Within HSE06 (partly with r2SCAN force constants) + T-matrix and Boltzmann transport, the point defect Pb_Zn in GaInO4Zn (space group R3m, no. 160) (ordered host, 1×10²⁰ defects per cm³ in charge state +2, excluding free-carrier scattering) (remark: the same calculation in r2SCAN missed its lab check on dopants that give free carriers; the real, disordered material conducts heat much less well) is found to have an average defect scattering rate of 0.5 THz phonons from mass contrast alone of 0.025 ns⁻¹, an average defect scattering rate of 1 THz phonons from mass contrast alone of 0.55 ns⁻¹, an average defect scattering rate of 1.5 THz phonons from mass contrast alone of 5.4 ns⁻¹, an average defect scattering rate of 2 THz phonons from mass contrast alone of 64 ns⁻¹, an average defect scattering rate of 3 THz phonons from mass contrast alone of 38 ns⁻¹ and an average defect scattering rate of 4 THz phonons from mass contrast alone of 46 ns⁻¹.

The point defect Co_Zn in zincite (OZn) (1×10^20 uncharged defects per cm³, each with 3 unpaired electrons) was studied in PBEsol (partly with r2SCAN force constants) + T-matrix and Boltzmann transport (remark: the same calculation in r2SCAN missed its lab check; leaves out scattering by the defect's spin or reorientation; the change in the bonds probably reaches beyond the atoms calculated; sensitive to a small gap between the defect's levels), where its average defect scattering rate of 1.5 THz phonons from mass contrast alone equals 0.010 ns⁻¹, its average defect scattering rate of 2 THz phonons from mass contrast alone equals 0.038 ns⁻¹, its average defect scattering rate of 3 THz phonons from mass contrast alone equals 0.52 ns⁻¹ and its average defect scattering rate of 4 THz phonons from mass contrast alone equals 0.86 ns⁻¹.

The point defect Sn_P in zinc-blende AlP (defect charge +1, spin moment 2 μB, concentration 1·10²⁰ cm⁻³, neglecting scattering by free electrons and holes) was studied in r2SCAN + T-matrix and Boltzmann transport (remark: this method missed its lab check on dopants that give free carriers; leaves out scattering by the defect's spin or reorientation; rough, as its electronic state depends on the k-points), where its average defect scattering rate of 1 THz phonons from mass contrast alone equals 0.42 ns⁻¹, its average defect scattering rate of 1.5 THz phonons from mass contrast alone equals 3.0 ns⁻¹, its average defect scattering rate of 2 THz phonons from mass contrast alone equals 17 ns⁻¹, its average defect scattering rate of 3 THz phonons from mass contrast alone equals 220 ns⁻¹, its average defect scattering rate of 4 THz phonons from mass contrast alone equals 76 ns⁻¹ and its average defect scattering rate of 6 THz phonons from mass contrast alone equals 51 ns⁻¹.

Within HSE06 (partly with r2SCAN force constants) + T-matrix and Boltzmann transport, the point defect K_Si in 4H-CSi (4H, Si(k) site, charge state +1, 2 unpaired electrons, free-carrier scattering neglected, defect concentration 1 × 10²⁰ cm⁻³) (remark: the same calculation in r2SCAN missed its lab check on dopants that give free carriers; leaves out scattering by the defect's spin or reorientation; from a small supercell, whose images affect the defect strongly) is found to have an average defect scattering rate of 2 THz phonons from mass contrast alone of 0.011 ns⁻¹, an average defect scattering rate of 3 THz phonons from mass contrast alone of 0.062 ns⁻¹, an average defect scattering rate of 4 THz phonons from mass contrast alone of 0.22 ns⁻¹, an average defect scattering rate of 6 THz phonons from mass contrast alone of 1.7 ns⁻¹, an average defect scattering rate of 8 THz phonons from mass contrast alone of 14 ns⁻¹ and an average defect scattering rate of 12 THz phonons from mass contrast alone of 17 ns⁻¹.